Computed values

At the rev-vdW-DF2 level, a NH adlayer on the Al/Cu-terminated (101) surface of θ-CuAl2 (in-plane cell area 1.41 nm²) (remark: not checked against measurements) shows a mean energy of formation per adsorbate from NH3(g) and H2(g) at 0.7 per nm² of -0.68 eV, a mean energy of formation per adsorbate from NH3(g) and H2(g) at 4.3 per nm² of -0.90 eV, a mean energy of formation per adsorbate from NH3(g) and H2(g) at 6.4 per nm² of -0.82 eV and a mean energy of formation per adsorbate from NH3(g) and H2(g) at 8.5 per nm² of -0.77 eV.
At the r2SCAN+rVV10//rev-vdW-DF2 level, C adatom overlayer on Ir(100) (in-plane cell area 1.19 nm²) shows a mean energy of formation per adsorbate from CH4(g) and H2(g) at 0.8 per nm² of 0.93 eV, a mean energy of formation per adsorbate from CH4(g) and H2(g) at 3.4 per nm² of 0.92 eV, a mean energy of formation per adsorbate from CH4(g) and H2(g) at 5.0 per nm² of 1.01 eV and a mean energy of formation per adsorbate from CH4(g) and H2(g) at 6.7 per nm² of 1.06 eV.
At the rev-vdW-DF2 level, Cl adatom overlayer on Rh(100) (in-plane cell area 1.16 nm²) shows an average formation energy per adsorbed species at 0.9 per square nanometre, relative to Cl2 in the gas phase of -2.42 eV, an average formation energy per adsorbed species at 3.4 per square nanometre, relative to Cl2 in the gas phase of -2.39 eV, an average formation energy per adsorbed species at 5.2 per square nanometre, relative to Cl2 in the gas phase of -2.27 eV, an average formation energy per adsorbed species at 6.9 per square nanometre, relative to Cl2 in the gas phase of -2.17 eV, an average formation energy per adsorbed species at 7.7 per square nanometre, relative to Cl2 in the gas phase of -2.05 eV and an average formation energy per adsorbed species at 8.6 per square nanometre, relative to Cl2 in the gas phase of -1.95 eV.
At the r2SCAN+rVV10//rev-vdW-DF2 level, P-covered RuAl(110) surface with Al/Ru termination (atomic P adlayer) (in-plane cell area 1.01 nm²) (remark: not checked against measurements; the slab's lower magnetic state isn't used) shows a mean energy of formation per adsorbate from PH3(g) and H2(g) at 13.8 per nm² of -1.15 eV and a mean energy of formation per adsorbate from PH3(g) and H2(g) at 15.8 per nm² of -0.93 eV.
At the optB88-vdW//rev-vdW-DF2 level, an adlayer of iPr-amd on Al-terminated NiAl(100) (1.49 nm² cell, iPr-amd: N,N'-diisopropylacetamidinate) (remark: not checked against measurements; a forced packing, past saturation) shows a coverage-dependent average formation energy per adsorbate, θ = 2.7 nm⁻², relative to CH4, NH3 and H2 in the gas phase of 5.80 eV.
At the RPBE//rev-vdW-DF2 level, atomic fluorine on η2-CuAl(001) with Al/Cu termination, b < c < a axis convention (in-plane cell area 1.23 nm²) (remark: not checked against measurements) shows an average formation energy per adsorbed species at 0.8 per square nanometre, relative to F2 in the gas phase of -4.42 eV, an average formation energy per adsorbed species at 2.4 per square nanometre, relative to F2 in the gas phase of -4.34 eV and an average formation energy per adsorbed species at 4.1 per square nanometre, relative to F2 in the gas phase of -4.26 eV.
According to RPBE//rev-vdW-DF2, Al(CH3) adlayer on the Al-terminated Ni2Al3 (10-11) facet (in-plane cell area 1.21 nm²) (remark: not checked against measurements) has a mean formation energy per adsorbate at 0.8 per nm², against Al(s), CH4(g) and H2(g) of 0.11 eV, a mean formation energy per adsorbate at 4.1 per nm², against Al(s), CH4(g) and H2(g) of 0.21 eV, a mean formation energy per adsorbate at 5.8 per nm², against Al(s), CH4(g) and H2(g) of 0.24 eV, a mean formation energy per adsorbate at 8.3 per nm², against Al(s), CH4(g) and H2(g) of 0.40 eV, a mean formation energy per adsorbate at 9.1 per nm², against Al(s), CH4(g) and H2(g) of 0.64 eV and a mean formation energy per adsorbate at 9.9 per nm², against Al(s), CH4(g) and H2(g) of 0.84 eV.
According to rev-vdW-DF2, an adlayer of MeCp on Al-terminated D023-ZrAl3(110) (in-plane cell area 2.45 nm²) (remark: not checked against measurements) has a mean energy of formation per adsorbate from CH4(g) and H2(g) at 2.9 per nm² of 5.50 eV, a mean energy of formation per adsorbate from CH4(g) and H2(g) at 4.1 per nm² of 5.77 eV and a mean energy of formation per adsorbate from CH4(g) and H2(g) at 4.5 per nm² of 6.01 eV.
According to RPBE//rev-vdW-DF2, an adlayer of atomic N on Si/Ti-terminated Ti5Si3(0001) (1.44 nm² cell) (remark: not checked against measurements; the surface itself rearranges; the program warned about an electronic state) has an average formation energy per adsorbed species at 6.3 per square nanometre, relative to N2 in the gas phase of -1.81 eV, an average formation energy per adsorbed species at 9.0 per square nanometre, relative to N2 in the gas phase of -1.45 eV and an average formation energy per adsorbed species at 12.5 per square nanometre, relative to N2 in the gas phase of -1.21 eV.
According to rev-vdW-DF2, an adlayer of HfCp on Si-terminated HfSi(210) (axes b < c < a) (in-plane cell area 2.14 nm²) (remark: not checked against measurements; lies above a mixture of thinner and denser layers in rev-vdW-DF2) has a mean formation energy per adsorbate at 1.4 per nm², against Hf(s), CH4(g) and H2(g) of 4.26 eV, a mean formation energy per adsorbate at 1.9 per nm², against Hf(s), CH4(g) and H2(g) of 4.29 eV, a mean formation energy per adsorbate at 2.3 per nm², against Hf(s), CH4(g) and H2(g) of 4.31 eV and a mean formation energy per adsorbate at 2.8 per nm², against Hf(s), CH4(g) and H2(g) of 4.28 eV.